DFT results

r2SCAN run on Na6OCl4 in R-3c finished: volume = 20.7 A^3/atom